{"compound": "Ag2GeS2Te", "space_group": "Imm2", "system": "(100) surface, 8.3 Å film", "method": "optB88-vdW", "calculated energy band gap [eV]": 1.2}